Calculated properties

We ran r2SCAN+rVV10 on the (0 0 1) surface of CoLa3 (No. 62) (slab thickness = 13.0 Å) and found that its density of states within about 0.2 eV of the Fermi energy is 1.132 states/eV per atom. When ZnIr3 (No. 187) is calculated with HSE06, the density of states within about 0.2 eV of the Fermi energy is 0.663 states/eV per atom and the average v_F is 5.278 10⁵ m/s. When a (111) film of YbIn3 (about 8 Å thick, with Ga for the outermost In) is calculated with HSE06 (remark: doubtful), the density of states within about 0.2 eV of the Fermi energy is 0.460 states/eV per atom. We ran PBEsol on the (1 0 0) surface of SnLa4Se3 (No. 139) (slab thickness = 15.4 Å) and found that its density of states within about 0.2 eV of the Fermi energy is 0.481 states/eV per atom. We ran r²SCAN on a slab cut parallel to the (110) plane of CuAg3 (~8 Å thick ({100} of the parent cubic lattice), outermost Ag replaced by Cd) (remark: doubtful) and found that its density of states within about 0.2 eV of the Fermi energy is 0.276 states/eV per atom. When AgMgSr (No. 129) is calculated with r2SCAN+SOC, the density of states within about 0.2 eV of the Fermi energy is 0.649 states/eV per atom. We ran PBEsol on the (1 0 0) surface of BiIn3Te4 (No. 139) (slab thickness = 6.2 Å) (remark: doubtful) and found that its density of states within about 0.2 eV of the Fermi energy is 0.381 states/eV per atom. When a slab cut parallel to the (110) plane of In4MgSr5 (~9 Å thick) is calculated with MS1, the density of states within about 0.2 eV of the Fermi energy is 0.800 states/eV per atom. We ran PBEsol on the (11-20) surface of Ti3AgTe6 (R-3) (9.8 Å film) and found that its density of states within about 0.2 eV of the Fermi energy is 0.550 states/eV per atom. We ran HSE06 on the (001) surface of Pt2Pd8Sn (C2/m) (11.9 Å film) and found that its density of states within about 0.2 eV of the Fermi energy is 0.824 states/eV per atom. When the (1 0 0) surface of Sn3RuY (No. 107) (slab thickness = 7.0 Å) is calculated with r²SCAN (remark: doubtful: the cell's symmetry or starting geometry may have kept it from a lower structure), the density of states within about 0.2 eV of the Fermi energy is 0.668 states/eV per atom. When La3GeS2 (No. 164) is calculated with LDA, the density of states within about 0.2 eV of the Fermi energy is 0.397 states/eV per atom. We ran v2-sregTM on the (1 0 0) surface of Mo4TaTi (No. 65) (slab thickness = 4.4 Å) and found that its density of states within about 0.2 eV of the Fermi energy is 1.548 states/eV per atom. We ran PBEsol on the (11-20) surface of CoAu2CuSn4 (P3m1) (4.1 Å film) and found that its density of states within about 0.2 eV of the Fermi energy is 0.599 states/eV per atom. When the (100) surface of TaRh2Ni (I4/mmm) (5.8 Å film) is calculated with AM05, the density of states within about 0.2 eV of the Fermi energy is 0.907 states/eV per atom. When NiSrSiN (No. 129) is calculated with v2-sregTM, the density of states within about 0.2 eV of the Fermi energy is 0.364 states/eV per atom.